DFT results

Q: What does r2SCAN meta-GGA give for molybdenum on the vanadium site (Mo_V) in tetragonal VIr (1 of 16 replaced)?
A: The density of states within about 0.4 eV of the Fermi level is 0.963 states/eV per atom.

Q: What does r2SCAN meta-GGA give for the CdHg₂SeTe₂ (100) surface [Cmc2₁, no. 36] (6.7 Å thick film)?
A: The ionization potential is 5.73 eV.

Task: estimate the r2SCAN meta-GGA result for the Ge₆TeSe₅ (010) surface [Cm, no. 8] (11.9 Å thick film).
Answer: mean distance to the nearest neighbour 2.528 Å, distance between the film's outermost nuclei 9.843 Å and shortest distance between two atoms 2.432 Å

Q: What does r2SCAN+SOC give for a neutral copper vacancy (V_Cu) in ZrCuSn [P6₃mc, no. 186] (pure-element reservoirs, 36-atom supercell)?
A: The formation energy is 0.35 eV.

Q: What does r2SCAN meta-GGA give for MgLa2SiO6 [I4/m]?
A: The volume is 11.0 Å³ per atom.

Q: What does r2SCAN meta-GGA give for Ni substituting for Al in Sr2AlNbO6 [Fm-3m] (1 in 4) (remark: doubtful)?
A: The substitution energy is 6.11 eV.

Q: What does r2SCAN meta-GGA give for Ga substituting for Sn (site 2 of 3) in Sn3Si8C3 [Cm] (1 in 9) (remark: doubtful: the cells may differ in a second way, such as a distortion that only some of them made, so their differences needn't come from the stated change)?
A: The density of states within about 0.4 eV of the Fermi level is 0.166 states/eV per atom.

Q: What does HSEsol give for Ca₂IrRhGe₄ [Amm2, no. 38]?
A: The density of states within about 0.4 eV of the Fermi level is 0.340 states/eV per atom.

Q: What does GGA-PBEsol give for CaGa₃Al [I4mm, no. 107]?
A: The density of states within about 0.4 eV of the Fermi level is 0.254 states/eV per atom.

Task: estimate the r2SCAN-L result for arsenic on the oxygen site (As_O) (site 2 of 3) in Ruddlesden–Popper Sr₃Ti₂O₇ (1 of 14 replaced).
Answer: theoretical widest gap near the Fermi level 0.732 eV and theoretical gap between filled and empty levels 0.000 eV
In experiments on undoped Sr3Ti2O7 (layered perovskite, I4/mmm), the band gap is 3.2 eV.

Task: estimate the r2SCAN meta-GGA result for the (10-11) surface of Ag4In [R-3m] (7.7 Å film).
Answer: surface energy 0.69 J/m²

Q: What does HSE06+D3(BJ) give for Ta₂Pt₂Se₅Te₃ [P3m1, no. 156]?
A: The density of states within about 0.4 eV of the Fermi level is 0.340 states/eV per atom.

Q: What does HSE12s give for the Zr₂BN (001) surface [Cmcm, no. 63] (9.5 Å thick film)?
A: The work function is 3.21 eV.

Task: estimate the HSE06 hybrid DFT result for Rb₂LiCrI₆ [P-3m1, no. 164].
Answer: volume 40.3 Å³ per atom

Task: estimate the rVV10 result for WSe₃ (tungsten triselenide) [Cmcm, no. 63].
Answer: volume 25.8 Å³ per atom

Task: estimate the HSE06 hybrid DFT result for neutral hydrogen at an interstitial site (Hᵢ) in Ti₄TaC₄ [I4/m, no. 87] (pure-element reservoirs, 36-atom supercell) (remark: doubtful: it includes the strain energy of another functional's geometry).
Answer: formation energy -0.56 eV

Task: estimate the HSE06 hybrid DFT result for a neutral platinum vacancy (V_Pt) in Ba₄PtPd₂ [I-42d, no. 122] (cell size N_atoms = 28).
Answer: density of states within about 0.4 eV of the Fermi level 0.480 states/eV per atom

Q: What does mBEEF give for antimony on the tin site (Sb_Sn) (11-fold site) in SrSn₄ [C2/c, no. 15] (1 of 24 replaced) (remark: doubtful: it includes the strain energy of another functional's geometry)?
A: The substitution energy is -0.05 eV.

Task: estimate the TM result for neutral antisite tin on the tantalum sublattice (Sn_Ta) in TaSnS₂Se₂ [P-3m1, no. 164] (pure-element reservoirs, 24-atom supercell) (remark: doubtful: it includes the strain energy of another functional's geometry).
Answer: formation energy 1.72 eV

Task: estimate the HSE06 hybrid DFT result for Ga₇N₄P₃ [R3m, no. 160].
Answer: theoretical gap between filled and empty levels 0.000 eV

Task: estimate the PBEsol+DMFT result for MnIr₃Al₂ [P-3m1, no. 164].
Answer: largest lasting moment of a d shell in the paramagnet 3.709 μB and largest instantaneous moment of a d shell 3.850 μB

Task: estimate the GGA-PBEsol result for TiNiAl₆ [C2/m, no. 12].
Answer: bulk modulus 110 GPa

Task: estimate the r2SCAN meta-GGA result for tin on the molybdenum site (Sn_Mo) in tetragonal strontium molybdate (1 of 4 replaced).
Answer: lattice constant c 11.80 Å, mean distance from the doped site to its 4 nearest neighbours 1.994 Å and change in volume per atom 0.415 %

Q: What does r2SCAN+SOC give for beta-MoB2 [R-3m]?
A: The density of states within about 0.4 eV of the Fermi level is 0.283 states/eV per atom.